Calculated properties

Compound  Symmetry  Theory  Result
Fe4Ga4La3  I-43m  DFT (r2SCAN)  largest spin moment within a sphere 2.78 μB; best other order less best altermagnet -111 meV per magnetic atom
C4Ta3Zr  I4/mmm  DFT (r2SCAN)  mean Bader basin volume (Zr) 10.4 Å³; mean Bader basin volume (Ta) 11.1 Å³; mean Bader basin volume (C) 12.1 Å³
Ba2Cr3O7Y  Pmmm  r2SCAN+U  hole mass (along c) 0.53 m_e; hole mass (along a) 2.3 m_e; hole mass (along b) 2.9 m_e
Ga2InTi5  I4/mcm  DFT (r2SCAN)  states at the Fermi level 0.53 per eV per atom
NiAl3  P42/n  DFT (r2SCAN)  electrons per atom (filled shells, Ni 3d) 8.9; band centre from the Fermi level (filled shells, Ni 3d) -2.76 eV; electrons per atom (filled shells, Al 3p) 2.2; band centre from the Fermi level (filled shells, Al 3p) -4.41 eV
Fe4O15Sr5W  C2/m  r2SCAN+U  effective density of valence states at 300 K 6.4e+19 per cm³; distance to the next valence band of its spin 0.12 eV; distance to the valence top of the other spin 0.33 eV
C2La2N4O  C2/c  GW (G0W0 from r2SCAN)  quasiparticle weight at valence top 0.78; quasiparticle weight at conduction bottom 0.81
Cd6FeO8  I4/mmm  r2SCAN+U  energy above hull 47 meV/atom; density 7.12 g/cm³
La2Ir2Ge2C  C2/m  DFT (r2SCAN)  absorption of a small sphere in water (400 to 700 nm) 14 μm²/μm³; absorption of a small sphere in water (700 to 1350 nm) 5.1 μm²/μm³
HfPd14Zn  P4/mmm  DFT (r2SCAN)  resistivity times mean free path along worst axis 13.4 ×10⁻¹⁶ Ω m²
O9Rh2Se3  P63/m  DFT (r2SCAN)  distance to the next valence band 0.00 eV
CaLaSe4Sr2  P2/m  r2SCAN+rVV10  volume 28.5 Å³/atom